PBEsol run on Ga2ScBN4 (space group Cm), on the lattice of Ga2AlBN4 finished: mean distance to the nearest neighbour = 1.726 Å, mean distance from the Sc site to its 4 nearest neighbours = 1.964 Å